DFT results

Formula & Symmetry & Case & Method & Remark & Result \\
\hline
HfMo$_{2}$N$_{2}$ & No. 71 & - & PBEsol+DMFT & - & largest lasting moment of a d shell in the paramagnet 0.096 μB; largest instantaneous moment of a d shell 1.724 μB; mass enhancement of the quasiparticles 1.157 \\
Co5Ge3 & Cmmm & +1.2% biaxial strain in the (010) plane & PBEsol+DMFT & - & largest lasting moment of a d shell in the paramagnet 0.414 μB; largest instantaneous moment of a d shell 1.443 μB; mass enhancement of the quasiparticles 1.620 \\
Mn$_{2}$Fe$_{3}$Pt$_{2}$Ni & No. 25 & - & PBEsol+DMFT & not the ground state & largest lasting moment of a d shell in the paramagnet 3.730 μB; largest instantaneous moment of a d shell 3.864 μB \\
MgLa$_{2}$CrO$_{6}$ & No. 148 & +1.6% biaxial strain parallel to (0001), zero out-of-plane strain & PBEsol+DMFT & - & largest lasting moment of a d shell in the paramagnet 1.961 μB; largest instantaneous moment of a d shell 2.298 μB \\
HfV$_{3}$O$_{6}$ & No. 148 & same cell size and shape as HfNb$_{3}$O$_{6}$ & PBEsol+DMFT & - & largest lasting moment of a d shell in the paramagnet 1.965 μB; largest instantaneous moment of a d shell 2.227 μB \\
Co2Pt & P-3m1 & +2% biaxial strain in the (0001) plane, other dimensions held & PBEsol+DMFT & - & largest lasting moment of a d shell in the paramagnet 1.133 μB; largest instantaneous moment of a d shell 1.744 μB; mass enhancement of the quasiparticles 2.717 \\
Nb$_{2}$Zr$_{2}$Se$_{7}$Te & No. 6 & - & PBEsol+DMFT & - & largest lasting moment of a d shell in the paramagnet 0.253 μB; largest instantaneous moment of a d shell 1.726 μB; mass enhancement of the quasiparticles 1.117 \\
Mg$_{3}$MnO$_{4}$ & No. 47 & under biaxial strain of -1.6% in the (010) plane & PBEsol+DMFT & - & largest lasting moment of a d shell in the paramagnet 4.822 μB; largest instantaneous moment of a d shell 4.840 μB \\
Ta$_{2}$MoOs & No. 225 & - & PBEsol+DMFT & - & largest lasting moment of a d shell in the paramagnet 0.012 μB; largest instantaneous moment of a d shell 1.657 μB; mass enhancement of the quasiparticles 1.027 \\
Pb$_{2}$CuO$_{2}$ClBr & No. 107 & - & PBEsol+DMFT & - & largest lasting moment of a d shell in the paramagnet 0.827 μB; largest instantaneous moment of a d shell 0.930 μB \\
W$_{2}$MoVTe$_{8}$ & No. 156 & - & PBEsol+DMFT & - & largest lasting moment of a d shell in the paramagnet 0.790 μB; largest instantaneous moment of a d shell 2.016 μB; mass enhancement of the quasiparticles 1.715 \\
GdNiMg4Ge2 & R-3m & - & PBEsol+DMFT & - & largest lasting moment of a d shell in the paramagnet 0.018 μB; largest instantaneous moment of a d shell 0.751 μB; mass enhancement of the quasiparticles 1.019 \\
Ba$_{4}$Co$_{2}$AuZn & No. 187 & same cell size and shape as Ba$_{4}$Rh$_{2}$AuZn & PBEsol+DMFT & - & largest lasting moment of a d shell in the paramagnet 1.214 μB; largest instantaneous moment of a d shell 1.637 μB; mass enhancement of the quasiparticles 2.027 \\
VRh$_{3}$ & No. 221 & - & PBEsol+DMFT & - & largest lasting moment of a d shell in the paramagnet 0.116 μB; largest instantaneous moment of a d shell 1.861 μB; mass enhancement of the quasiparticles 1.199 \\
CrPt$_{6}$Cu & No. 123 & P4/mmm ordered phase, 33% dissimilar pairs & PBEsol+DMFT & - & largest lasting moment of a d shell in the paramagnet 3.063 μB; largest instantaneous moment of a d shell 3.423 μB \\
NiO & R-3m & - & PBEsol+DMFT & - & largest lasting moment of a d shell in the paramagnet 1.878 μB; largest instantaneous moment of a d shell 1.908 μB \\